Computed values

Within r2SCAN meta-GGA, HgS4Te2Zn5 [Cm] is found to have a calculated Eg (direct) of 0.946 eV.
AlInMg [Imma] was studied in HSE06 hybrid DFT, where its volume equals 22 Å3/atom.
Within OFR2, Sc6Ga2N [Fm-3m] (remark: doubtful: it includes the strain energy of another functional's geometry) is found to have a heat of formation of -0.8 eV atom⁻¹.
ordered Ba0.8Sr0.2Te [R-3m] (under uniaxial strain of +3.6% in the [0001] direction, other dimensions fixed) was studied in HSE06 hybrid DFT (remark: without LO-TO splitting), where its maximum zone-center phonon frequency (no LO-TO splitting) equals 141 1/cm.
CdSnZn2Te4 [I-4] (+1.5% uniaxial strain along [001], other dimensions held) was studied in r2SCAN meta-GGA, where its total energy per atom referenced to zero strain equals 1.035 meV/atom and its uniaxial stress (tension positive) equals 0.647 GPa.
Within HSE03, NiZn8 [I4/mmm] is found to have an electronic DOS in a window of about ±0.2 eV centered on the Fermi energy of 0.246 states/eV per atom.
Within HSE06 hybrid DFT, Ni2Ti [Fd-3m] is found to have a volume of 12 Å3/atom.
Ag2CaCl6Sr [R3] was studied in DFT (PBEsol) (remark: without LO-TO splitting), where its maximum zone-center phonon frequency (no LO-TO splitting) equals 230 1/cm.
AsRbZn [P-6m2] was studied in PET-OMat-S (machine-learned potential), where its bulk modulus B0 equals 28 GPa.
GeO6Sr2Ti [Fm-3m] was studied in r2SCAN meta-GGA, where its heat of formation equals -3.0 eV atom⁻¹.
Within r2SCAN meta-GGA, HgSeTe3Zn3 [R3m] (pressurized to 2 GPa) is found to have a calculated Eg of 0.3 eV.
Within rVV10, ClSbSe [C2/m] (+1% isotropic strain within the (100) plane) is found to have a lowest zone-centre optic mode frequency (negative when imaginary) of 43.43 1/cm.
As4B2Ga3Sb [R3m] was studied in PET-OMat-S+D3(BJ) (machine-learned potential), where its volume equals 20 Å3/atom.
Within DFT (PBEsol), MnHgSeTe [Cm] is found to have a volume of 29 Å3/atom.
Sc2NiIn [P4/mmm] was studied in RPA@r2SCAN, where its heat of formation equals -0.5 eV atom⁻¹.
Within rVV10, HfNb2Te6 [P-31m] is found to have a heat of formation of -0.5 eV atom⁻¹.